Simulation summary

Compound, System, Functional, Remark, Result
clean (0001) surface of ruthenium, "reaction C3H4F3S* → C3H3F3 + SH* at a full inhibitor layer of CF3C2H4SH (bound by CF3C2H4SH → C3H4SF3* + ½ H2; 5.7 per nm²), 1.57 nm² of surface per supercell", transition-state theory on r2SCAN+rVV10, this method missed its lab check on layers' densities and losses; with estimated vibrations, forward activation energy from the Arrhenius equation at 250 °C 1.94 eV; log10 of the forward Arrhenius prefactor in s⁻¹ at 250 °C 13.2; log10[k₊ (s⁻¹)] for the forward reaction at 250 °C -5.5; log10(k_rev/s⁻¹) at 250 °C 8.2
amorphous HfO2 with 6.7 OH per nm², "reaction O-[C2H6ClSi]* + Hf(NMe2)4 → O-Hf(NMe2)3* + [C2H6ClSi]NMe2 (Hf(NMe2)4 = tetrakis(dimethylamido)hafnium) at a full inhibitor layer of dichlorodimethylsilane (bound by SiMe2Cl2 + H* → SiC2H6Cl* + HCl; 3.3 per nm²), less one molecule per cell,, 1.19 nm² cell", rev-vdW-DF2//r2SCAN+rVV10, not checked against measurements; one patch of a glass that a learned potential made, "final-state energy with products adsorbed, relative to reactants at infinite separation 0.35 eV; E(separated products) − E(separated reactants) -0.47 eV"
clean (100) surface of TiN, "reaction [C4H11O3Si]* + Mo(CO)6 → [C4H11O3Si]Mo(CO)5* + CO at a full inhibitor layer of butyltrihydroxysilane (bound by Si(nBu)(OH)3 → SiC4H11O3* + ½ H2; 5.6 per nm²), 1.78 nm² of surface per supercell", r2SCAN+rVV10, "not checked against measurements; from a constrained structure, not a true saddle", ΔETS (vs. separated reactants) 6.13 eV; activation barrier from the adsorbed state 6.45 eV
clean (110) surface of tungsten, "reaction [C4H9S]* + Hf(MeCp)2Me(OMe) → Me* + [C4H9S]Hf(MeCp)2(OMe) (Hf(MeCp)2Me(OMe) = methoxo(methyl)bis(methylcyclopentadienyl)hafnium) at a full inhibitor layer of butanethiol (bound by BuSH → C4H9S* + ½ H2; 6.1 per nm²), 1.48 nm² of surface per supercell", optB88-vdW//r2SCAN+rVV10, "not checked against measurements; an inhibitor lifts off the surface, over an unknown barrier; from a constrained structure, not a true saddle", ΔETS (vs. separated reactants) 8.28 eV; activation barrier from the adsorbed state 9.04 eV